Simulation summary

NaCdZnF6 in P42nm was studied in DFT-HSE06, where its computed spin-resolved band gap (one channel) equals 6.99 eV.
ordered La3In0.5Al0.5 in P4/mmm was studied in DFT-r2SCAN, where its average QTAIM charge of La equals 0.55 e, its average QTAIM charge of In equals -1.70 e and its average QTAIM charge of Al equals -1.62 e.
Mg3Ni2IrIn3 in P-62m was studied in DFT-r2SCAN, where its Fermi-level density of states equals 0.42 per eV per atom.
VCu2 in P6/mmm was studied in DFT-r2SCAN, where its V 3d PDOS per atom integrated over occupied states equals 4.1, its occupied V 3d band center relative to the Fermi level equals -1.68 eV, its Cu 3d PDOS per atom integrated over occupied states equals 9.7 and its occupied Cu 3d band center relative to the Fermi level equals -3.46 eV.
BaAu11Ga in C2/m was studied in DFT-r2SCAN, where its Ba 5d PDOS at EF (states/eV/Ba atom) equals 0.33, its Au 5d PDOS at EF (states/eV/Au atom) equals 0.072, its Ga 4s PDOS at EF (states/eV/Ga atom) equals 0.086 and its Ga 4p PDOS at EF (states/eV/Ga atom) equals 0.42.
Experimentally, SnO (P4/nmm) has a density of 6.45 g/cm³ (given as specific gravity). Within r2SCAN+rVV10, tin monoxide in Cmce is found to have a density ρ of 6.33 g/cc.
Na2Zn(CO3)2 in R-3 was studied in DFT-r2SCAN, where its energy above the convex hull equals 2 meV/atom, its cohesive energy (E_coh) equals 5.00 eV atom⁻¹ and its density ρ equals 3.37 g/cc.
La2Pd5Pt in Pbam was studied in DFT-r2SCAN, where its Fermi-level density of states equals 0.24 per eV per atom.